{"compound": "monoclinic BiTaSe4", "space_group": "Cm, #8", "method": "PBE+D3(BJ)", "lattice parameter along the a axis [Å]": 12.43, "unit-cell parameter b [Å]": 3.620, "length of lattice vector c [Å]": 6.777, "ρ_calc [g/cm³]": 7.816, "mean NN distance [Å]": 2.626, "conventional-cell β [deg]": 100.5}